solid Al2(CH2SiMe3)4(OSiMe3)2 (CH2SiMe3 has SMILES C[Si](C)(C)[CH2-]), molecular crystal, space group P-1, 2 formula units per primitive cell, hypothetical packing copied from the In analogue
functional: rev-vdW-DF2
average Al–O bond length: 1.875 Å
average Al–C bond length: 1.974 Å
shortest nonbonded H...H distance between molecules: 2.12 Å
closest intermolecular C···H contact: 2.70 Å
closest intermolecular Si···H contact: 3.41 Å